the aqueous cleavage of the Si-O bond of Si(OH)3-OAs(OH)2 (a cluster model of arsenic-doped oxide) by H3PO4 with H3O⁺, 3 further explicit waters, etchant at 1 mol/L, its parts already together, associative path by ωB97M-V/C-PCM//B3LYP-D4 (remark: this method missed its lab check) => Gibbs energy of the first transition state relative to the separated reactants (Si-O forms and H transfer, 25 °C) 45.5 kJ/mol, Gibbs energy of the intermediate relative to the separated reactants (adduct, 25 °C) 26.2 kJ/mol, Gibbs energy of the second transition state relative to the separated reactants (Si-O breaks and 2 H transfers, 25 °C) 69.3 kJ/mol, Gibbs energy of the product complex relative to the separated reactants (25 °C) 17.5 kJ/mol
wet chemical oxidation of the Si-Si bond of Si(SiH3)(OH)2-SiH3 (Si cluster model) with aqueous H2O2, 2 further explicit waters, etchant at 1 mol/L, multistep oxidation by ωB97M-V/SMD//B3LYP-D4 (remark: this method missed its lab check; in ωB97M-V/SMD it lies below a neighboring minimum, so is no barrier from that side) => Gibbs energy of the first transition state relative to the separated reactants (Si-O forms and 2 H transfers, 25 °C) 77.9 kJ/mol, Gibbs energy of the second transition state relative to the separated reactants (H transfer, 25 °C) 74.6 kJ/mol
rupture of the Si–N bond of Si(OSiH3)(NH2)2-NHSiH3 (a model cluster for silicon oxynitride) by a water molecule with the aid of H3PO4 in aqueous solution, 3 further explicit waters, etchant at 1 mol/L, associative path by PBE0-D3(BJ)/SMD//B3LYP-D4 (remark: this method missed its lab check; no saddle was found, so a constrained structure stands in for it) => Gibbs energy of the first transition state relative to the separated reactants (Si-O forms, 25 °C) 6.1 kJ/mol
oxidation of the Ge–Si bond in SiGe (modeled by the cluster Ge(OH)3-SiH3) by H2O2 combined with HCl in aqueous solution, 3 further explicit waters, etchant at 1 mol/L, its parts already together, multistep oxidation by LC-ωPBE-D3(BJ)/SMD//B3LYP-D4 (remark: this method missed its lab check; no saddle was found, so a constrained structure stands in for it) => Gibbs energy of the first transition state relative to the separated reactants (Si-O forms, Ge-Si breaks and H transfer, 25 °C) 28.5 kJ/mol, Gibbs energy of the third transition state relative to the separated reactants (Si-O breaks, 25 °C) 31.0 kJ/mol
reaction in water in which H2O2 oxidizes the Si–C bond of Si(OSiH3)(OH)2-CH3 (a molecular model of an organosilicate low-k material), 3 further explicit waters, etchant at 1 mol/L, multistep oxidation by r2SCAN-D4/SMD//B3LYP-D4 (remark: this method missed its lab check; in ωB97M-V/SMD it lies below a neighboring minimum, so is no barrier from that side) => Gibbs energy of the first transition state relative to the separated reactants (Si-O forms and 2 H transfers, 25 °C) 78.6 kJ/mol
Ge(OH)F2-SiH3 + H2O2 reaction in water (Ge–Si bond oxidation, cluster model of SiGe), 3 further explicit waters, etchant at 1 mol/L, multistep oxidation by r2SCAN-D4/SMD//B3LYP-D4 (remark: this method missed its lab check; no saddle was found, so a constrained structure stands in for it) => Gibbs energy of the first transition state relative to the separated reactants (Si-O forms, Ge-Si breaks and H transfer, 25 °C) 34.4 kJ/mol
HF attack on a Si(GeH3)(SiH3)(OH)-GeH3 cluster representing SiGe with Si–Ge bond rupture in aqueous medium, 3 further explicit waters, etchant at 1 mol/L, associative path by LC-ωPBE-D3(BJ)/SMD//B3LYP-D4 (remark: this method missed its lab check; in ωB97M-V/SMD it lies below a neighboring minimum, so is no barrier from that side) => Gibbs energy of the first transition state relative to the separated reactants (Si-F forms and 2 H transfers, 25 °C) 61.6 kJ/mol
F⁻ attack with NH4⁺ on the Ge-Ge bond of Ge(GeH3)3-GeH3 in aqueous solution (germanium cluster model), 3 further explicit waters, etchant at 1 mol/L, its parts already together, direct path with no adduct by LC-ωPBE-D3(BJ)/SMD//B3LYP-D4 (remark: this method missed its lab check; no saddle was found, so a constrained structure stands in for it) => Gibbs energy of the first transition state relative to the separated reactants (Ge-F forms and Ge-Ge breaks, 25 °C) 169.0 kJ/mol
wet-etch step in which HF and H3O⁺ in water jointly break the In-O bond of the In2O3 cluster model In(OH)2(H2O)-OIn(OH)2(H2O), 3 further explicit waters, etchant at 1 mol/L, its parts already together, a path on which the metal first binds the new group by r2SCAN-D4/SMD//B3LYP-D4 (remark: this method missed its lab check; includes the metal's uptake of water; the metal may hold too few waters; forms with a further bridge, which can be much lower, were left out) => Gibbs energy of the first transition state relative to the separated reactants (In-F forms, 25 °C) -105.8 kJ/mol, Gibbs energy of the second transition state relative to the separated reactants (2 H transfers, 25 °C) -109.6 kJ/mol, Gibbs energy of the second intermediate relative to the separated reactants (with the bond whole and a new group other than water on the metal, 25 °C) -110.6 kJ/mol, Gibbs energy of the third transition state relative to the separated reactants (In-O breaks, 25 °C) -105.9 kJ/mol, Gibbs energy of the product complex relative to the separated reactants (25 °C) -126.6 kJ/mol
the aqueous cleavage of the Ga-O bond of Ga(OH)2(H2O)-OSi(OH)3 (a cluster model of a silicate of Ga) by H3PO4, 3 further explicit waters, etchant at 1 mol/L, a path on which the metal first binds the new group by ωB97M-V/SMD//B3LYP-D4 (remark: this method missed its lab check; in ωB97M-V/SMD it lies below a neighboring minimum, so is no barrier from that side; includes the metal's uptake of water; the metal may hold too few waters; forms with a further bridge, which can be much lower, were left out) => Gibbs energy of the first transition state relative to the separated reactants (Ga-O forms and H transfer, 25 °C) -0.7 kJ/mol, Gibbs energy of the third transition state relative to the separated reactants (H transfer, 25 °C) -32.8 kJ/mol
rupture of the Si-O bond of Si(OH)2-O in cyclic Si(OH)2O(SiH2O)3 by HF in water, Si(OH)2O(SiH2O)3 serving as a cluster model of SiO2, 3 further explicit waters, etchant at 1 mol/L, associative path by PBE0-D3(BJ)/SMD//B3LYP-D4 (remark: this method missed its lab check) => Gibbs energy of the first transition state relative to the separated reactants (Si-F forms and 3 H transfers, 25 °C) 61.8 kJ/mol, Gibbs energy of the first intermediate relative to the separated reactants (adduct, 25 °C) 24.7 kJ/mol, Gibbs energy of the second intermediate relative to the separated reactants (adduct, 25 °C) 40.6 kJ/mol, Gibbs energy of the third transition state relative to the separated reactants (H transfer, 25 °C) 45.3 kJ/mol, Gibbs energy of the third intermediate relative to the separated reactants (adduct, 25 °C) 49.2 kJ/mol
GeH2F-SiH3 + H2O2 reaction in water (Ge–Si bond oxidation, cluster model of SiGe), 3 further explicit waters, etchant at 1 mol/L, multistep oxidation by PBE0-D3(BJ)/SMD//B3LYP-D4 (remark: this method missed its lab check; in ωB97M-V/SMD it lies below a neighboring minimum, so is no barrier from that side) => Gibbs energy of the first transition state relative to the separated reactants (Si-O forms and H transfer, 25 °C) 62.7 kJ/mol
splitting of the Si–Br bond in Si(SiH3)3–Br (a cluster mimicking Si after halogen-based etching) on reaction with HF under aqueous conditions, 6 further explicit waters, etchant at 1 mol/L, associative path by ωB97M-V/C-PCM//B3LYP-D4 (remark: this method missed its lab check; no saddle was found, so a constrained structure stands in for it) => Gibbs energy of the first transition state relative to the separated reactants (Si-F forms, 25 °C) 46.6 kJ/mol
oxidation by aqueous H2O2 plus HCl of the Si-Si back bond of SiF2-Si on an edge of an H-capped Si10 cluster ((100) model), 3 further explicit waters, etchant at 1 mol/L, its parts already together, multistep oxidation by PBE0-D3(BJ)/SMD//B3LYP-D4 (remark: this method missed its lab check; in ωB97M-V/SMD it lies below a neighboring minimum, so is no barrier from that side) => Gibbs energy of the first transition state relative to the separated reactants (Si-O forms and H transfer, 25 °C) 58.5 kJ/mol
aqueous H3O⁺ attack on the Si-O bond of the Si(OH)3-OSi(CH3)3 cluster (silylated oxide or low-k film model) by acid hydrolysis, 3 further explicit waters, etchant at 1 mol/L, associative path by PBE0-D3(BJ)/SMD//B3LYP-D4 (remark: this method missed its lab check; in ωB97M-V/SMD it lies below a neighboring minimum, so is no barrier from that side; probably too high, as the hydronium must stay beside the bond) => Gibbs energy of the first transition state relative to the separated reactants (Si-O forms and 2 H transfers, 25 °C) 81.9 kJ/mol
aqueous OH⁻ attack on the Si-H bond of Si(SiH3)F2-H, a cluster model of silicon, in the presence of N(CH3)4⁺, 3 further explicit waters, etchant at 1 mol/L, its parts already together, associative path by ωB97M-V/C-PCM//B3LYP-D4 (remark: this method missed its lab check; no saddle was found, so a constrained structure stands in for it) => Gibbs energy of the first transition state relative to the separated reactants (Si-O forms and H transfer, 25 °C) 31.0 kJ/mol
acid hydrolysis of the Si–O bond in the SiO2 cluster model Si(OSiH3)(OH)2-OSiH3 by aqueous H3O⁺, 4 further explicit waters, etchant at 1 mol/L, associative path by PBE0-D3(BJ)/SMD//B3LYP-D4 (remark: this method missed its lab check; in ωB97M-V/SMD it lies below a neighboring minimum, so is no barrier from that side; probably too high, as the hydronium must stay beside the bond) => Gibbs energy of the first transition state relative to the separated reactants (Si-O forms, 25 °C) 72.5 kJ/mol, Gibbs energy of the second transition state relative to the separated reactants (H transfer, 25 °C) 73.4 kJ/mol, Gibbs energy of the third transition state relative to the separated reactants (Si-O breaks and 2 H transfers, 25 °C) 79.2 kJ/mol
Ge–N bond cleavage in GeF3-NHGe(OH)3 (a cluster model of an oxidized germanium nitride surface) by H3PO4 in aqueous solution, 3 further explicit waters, etchant at 1 mol/L, associative path by ωB97M-V/C-PCM//B3LYP-D4 (remark: this method missed its lab check; no saddle was found, so a constrained structure stands in for it) => Gibbs energy of the first transition state relative to the separated reactants (Ge-O forms and H transfer, 25 °C) 34.9 kJ/mol
cleavage of the Si–O bond by aqueous HF2⁻ in the SiF3-OSiH3 cluster model of SiO2, 3 further explicit waters, etchant at 1 mol/L, associative path by PBE0-D3(BJ)/SMD//B3LYP-D4 (remark: this method missed its lab check) => Gibbs energy of the first transition state relative to the separated reactants (Si-F forms and H transfer, 25 °C) 25.5 kJ/mol
HF-assisted hydrolysis of the Si-Br bond of Si(SiH3)3-Br (cluster model of halogen-etched Si) in water, 3 further explicit waters, etchant at 1 mol/L, associative path by DLPNO-CCSD(T)/CBS//B3LYP-D4 plus ωB97M-V/SMD solvation (remark: this method missed its lab check; no saddle was found, so a constrained structure stands in for it) => Gibbs energy of the first transition state relative to the separated reactants (Si-O forms, 25 °C) 46.1 kJ/mol
aqueous Ge(OH)F2-SiH3 + F⁻ reaction (Ge–Si cleavage, SiGe cluster model), 3 further explicit waters, etchant at 1 mol/L, associative path by LC-ωPBE-D3(BJ)/SMD//B3LYP-D4 (remark: this method missed its lab check; no saddle was found, so a constrained structure stands in for it) => Gibbs energy of the first transition state relative to the separated reactants (Ge-F forms, 25 °C) 27.0 kJ/mol